Within r2SCAN+rVV10, a GeSb2Se2Te2(10-11) slab (R-3m) (slab thickness = 10.6 Å) is found to have an E_vac − E_VBM of 4.63 eV.

Within r²SCAN, As substituting for Te in Mg2SiTe4 (I-42m) (1 in 20) is found to have a net μ_spin per cell of 1 μ_B and a maximum local spin moment of 0.369 μ_B.

A neutral magnesium vacancy (VMg) (site 3 of 3) in Mg3S2Se (Cc) (periodic cell with 48 atoms) was studied in HSE06, where its calculated widest DOS gap near the Fermi level E_F equals 2.576 eV, its calculated E_LUMO − E_HOMO equals 0.793 eV, its net μ_spin per cell equals 2 μ_B and its maximum local spin moment equals 0.596 μ_B.

Within HSE06+D3(BJ), bromine incorporated on the sulfur sublattice (BrS) (site 3 of 3) in Ga7InSe5S3 (P1) (substituted fraction x = 1/6) (remark: doubtful: the run may have ended in a false, metastable or unconverged electronic or spin state) is found to have a calculated widest DOS gap near the Fermi level E_F of 0.745 eV, a calculated E_LUMO − E_HOMO of 0.000 eV, a net μ_spin per cell of 0.500 μ_B and a maximum local spin moment of 0.074 μ_B.

Within LDA, the (001) surface of ZrNiSi2 (Cmcm) (3.8 Å film) is found to have a work function Φ of 4.81 eV.

A (10-11) film of PtAg (about 9 Å thick ({20-21} on the underlying hexagonal axes), with Cu for the outermost Ag) was studied in LDA, where its calculated band gap E_g equals 0.00 eV.

Within HSE03, a tricopper silicide(111) slab (Pm-3m) (slab thickness = 8.3 Å) (remark: doubtful: it includes the strain energy of another functional's geometry) is found to have a specific surface energy of 1.07 J m⁻².

A neutral tin vacancy (VSn) in PtSnO4 (P2/m) (periodic cell with 24 atoms) was studied in r²SCAN, where its maximum local spin moment equals 0.379 μ_B.

BiBaSbB2O7 (R3) was studied in r²SCAN, where its hole effective mass m_h* harmonically averaged over directions equals 1.260 m₀.

Within AM05, a Ga3InPAs3(11-20) slab (R3m) (slab thickness = 4.0 Å) is found to have an E_vac − E_VBM of 5.23 eV.

Within r²SCAN, a neutral O vacancy (6-fold site) in BaMgLa2O5 (Immm) (45-atom cell) is found to have a net μ_spin per cell of 0.000 μ_B and a maximum local spin moment of 0.000 μ_B.

Within TASK, an AgAsO3(110) slab (C2/m) (slab thickness = 8.2 Å) is found to have an electron affinity χ of 3.24 eV.

Within r²SCAN, the (11-20) surface of In2CoNiSb2 (R3m) (8.7 Å film) is found to have a density of states N(E) averaged over approximately E_F ± 0.2 eV of 0.586 states/eV per atom.

Within r²SCAN, a neutral native zinc interstitial (Zn_i) in Zn4SrGe3 (P4/mmm) (periodic cell with 32 atoms) is found to have a density of states N(E) averaged over approximately E_F ± 0.4 eV of 0.208 states/eV per atom.

Within PBEsol, a neutral barium vacancy (VBa) in Ti2LaBa2O7 (I4/mmm) (24-atom cell, μ_i = μ_i(pure element)) is found to have an E_form of 2.28 eV.

Within HSE06, VMoSi4 (Cmme) is found to have a bulk elastic modulus of 212 GPa.